Simulation summary

Crystal, System, Method, Remark, Result
one Ag atom adsorbed on free-standing monolayer h-BN with a six-atom (one-ring) hole whose 6 rim atoms are each capped by one H, -, r²SCAN+rVV10, this method missed its lab check, "adsorption energy at the most stable site, relative to the isolated atom (positive = bound) 0.37 eV; saddle-point energy for permeation relative to the free atom 0.50 eV; lowest-energy-site energy with respect to bulk silver 2.79 eV; saddle-point energy for Ag permeation through the sheet, relative to bulk Ag 3.66 eV; energy at the global minimum site vs. adatom on the pristine sheet -0.08 eV; energy at the through-sheet saddle point with respect to an adatom on the defect-free sheet 0.79 eV"
gas-phase reaction AlH2(acac) → AlH2 + acac, acac: acetylacetonate, CCSD(T)//PBE0-D3(BJ), not checked against measurements, ΔH_rxn at 298 K 571.2 kJ/mol
amorphous InGaZnO4, "O atom (bonded to 2 In and 1 Ga; 2.87 Å from the defect) at an O vacancy holding one H (charge -1; as H on metal; the missing O was bonded to 3 In and 1 Zn; nearest metals Zn at 1.6 Å, In at 1.9 Å, In at 2.4 Å, In at 2.4 Å and Ga at 3.5 Å)", r²SCAN, "not checked against measurements; a learned potential made the glass; metals trap two of the electrons, and in HSE06 such forms are almost never as stable as charge +1; without the cell's charged background, about 0.2 eV higher per unit of positive charge; with the core hole its sign may differ", initial-state chemical shift of the O 1s binding energy from its mean in the defect-free film -0.35 eV; initial-state O 1s core-level shift (CLS) from the same atom's binding energy in the pristine structure 0.03 eV
reaction MoHCp2* → MoCp2* + H* on Si-terminated Mo3Si(110), -, optB88-vdW//rev-vdW-DF2, the same calculation in rev-vdW-DF2 missed its lab check, forward activation barrier from the adsorbed reactant 0.49 eV
amorphous In-Ga-Zn-O (In:Ga:Zn = 1:3:2), "Ga atom (bonded to 4 O; 3.66 Å from the defect) at an O vacancy holding one H (charge -1; as H on metal; the missing O was bonded to 1 In, 1 Ga and 2 Zn; nearest metals Zn at 1.4 Å, Ga at 1.6 Å, Zn at 2.3 Å, In at 2.4 Å and Ga at 3.4 Å)", r²SCAN, "not checked against measurements; a learned potential made the glass; it may ionize in a larger cell; metals trap two of the electrons, and in HSE06 such forms are almost never as stable as charge +1; without the cell's charged background, about 0.2 eV higher per unit of positive charge; with the core hole its sign may differ", initial-state chemical shift of the Ga 1s binding energy from its mean in the defect-free film 0.39 eV; initial-state Ga 1s core-level shift (CLS) from the same atom's binding energy in the pristine structure -0.03 eV
reaction Ni(EtCp)2(g) + 2/3 Si3H8(g) → NiSi2(s) + 2 cyclo[C(CCH2)CHCHCHCH](g) + 17/3 H2(g), -, rev-vdW-DF2, "this method missed its lab check, putting depositions too far uphill", ZPE-uncorrected reaction energy (electronic energies only) 3.70 eV; reaction Gibbs energy at 200 °C with all gaseous species at partial pressures of 1 bar -0.70 eV; reaction Gibbs energy at 300 °C with all gaseous species at partial pressures of 1 bar -1.43 eV; reaction Gibbs energy at 400 °C with all gaseous species at partial pressures of 1 bar -2.17 eV
Cl-for-O substitution in amorphous Ga-Zn oxide with 2 Ga to every 1 Zn, "at an O site originally bonded to Ga at 1.86 Å, Ga at 1.92 Å, Ga at 2.02 Å", HSE06 (relaxed in HSE06), a learned potential made the glass; not checked against measurements; one site in one model, "reaction energy Er for occupying the vacant O site from ½Cl2 (charge state going from 0 to +1, electron chemical potential at the CBM, negative if downhill) -1.63 eV; reaction energy Er for occupying the vacant O site from ½Cl2 (charge state going from +2 to +1, electron chemical potential at the CBM, negative if downhill) -2.08 eV"
bare Ru(0001), "reaction Hf(NEtMe)4 → C12H31HfN4* + H* (by C-H scission; Hf(NEtMe)4 = tetrakis(ethylmethylamido)hafnium) at a full inhibitor layer of acetic acid (bound by AcOH → C2H3O2* + ½ H2; 7.6 per nm²), less one molecule per cell,, 1.57 nm² cell, gas at 10 Pa", transition-state theory on r²SCAN+rVV10, not checked against measurements; assumes that the H is carried off; with estimated vibrations, "common logarithm of the net per-site reaction rate in s⁻¹ at 150 °C, competition from other reactions ignored -9.1; common logarithm of the net per-site reaction rate in s⁻¹ at 250 °C, competition from other reactions ignored -8.7; common logarithm of the net per-site reaction rate in s⁻¹ at 350 °C, competition from other reactions ignored -8.4"
amorphous Al2O3 with 7.2 OH per nm², "C atom (bonded to 3 H and C; one of 3 alike) of intact adsorbed tBuOH, coverage 0.90 per nm²", r²SCAN+rVV10, "one small patch, and a learned potential made the glass; the surface is metastable, as it has a lower form", d(C–H) 1.09 Å; C-C bond distance 1.52 Å; vertical distance above the highest heavy atom of the adsorbate-free surface 0.9 Å
the aqueous reaction H2O + SiHF(OH)2 → SiF(OH)3 + H2, "undissociated molecules at 1 mol/L in pure water, no explicit solvent", LC-ωPBE-D3(BJ)/SMD//B3LYP-D4, checked against only a few measurements, ΔG_rxn at 25 °C -82.7 kJ/mol
a 5-layer stack of MoS2 in AbA CaC AbA BaB AcA stacking, "sites lettered from the bottom, anions in capitals", rev-vdW-DF2 with spin-orbit coupling, not checked against measurements, valence-band maximum (VBM) at Γ vs. vacuum above the slab -5.603 eV; fraction of the VBM probability density in layer 1 from the bottom 3 %; fraction of the VBM probability density in layer 2 from the bottom 17 %; fraction of the VBM probability density in layer 3 from the bottom 34 %; fraction of the VBM probability density in layer 4 from the bottom 34 %; fraction of the VBM probability density in layer 5 from the bottom 11 %
ring opening of adsorbed cyclo[CH(O)CHCHCHCH] to CHCHCHCHCHO* on Rh(111), -, harmonic transition-state theory on RPBE//rev-vdW-DF2, -, "log10 of the forward rate coefficient in s⁻¹ at 200 °C 6.4; log10 of the forward rate coefficient in s⁻¹ at 300 °C 7.6; log10 of the forward rate coefficient in s⁻¹ at 400 °C 8.5; log10 kb(300 °C) in s⁻¹, backward reaction 4.5"
gas-phase dissociative ionization e⁻ + MoCl2(OMe) → MoCl(OMe) + Cl⁺ + 2 e⁻, -, CCSD(T)//ωB97X-D3(BJ), not checked against measurements, thermochemical threshold at 0 K 17.10 eV
gaseous NiCl2(NCMe)⁺, "doublet, cation of: (acetonitrile)dichloronickel", r²SCAN-D4//ωB97X-D3(BJ), -, electronic energy of the quartet relative to the doublet 0.21 eV
breakdown of Ti(NH3)Cl already adsorbed on N/Ti-terminated TiN(100) into TiCl* and NH3*, -, RPBE//rev-vdW-DF2, -, forward activation barrier from the adsorbed reactant 0.63 eV
"PH2* -> PH* + H* on IrSi(011) with Si termination, in the b < a < c setting", -, optB88-vdW//rev-vdW-DF2, the same calculation in rev-vdW-DF2 missed its lab check, forward activation barrier from the adsorbed reactant 0.65 eV